First-principles data

We ran r²SCAN-D4//ωB97X-D3(BJ) on gaseous Mo(PF3)2⁺ (sextet, cation of: bis(trifluorophosphine)molybdenum) (remark: a ground state's spin is unsure) and found that its electronic energy of the quartet relative to the sextet is 0.09 eV.

We ran B2GP-PLYP-D3(BJ)//ωB97X-D3(BJ) on gaseous FeCl2(CO)2⁺ (sextet, cation of: dicarbonyldichloroiron) (remark: a ground state's spin is unsure) and found that its electronic energy of the quartet relative to the sextet is 0.30 eV.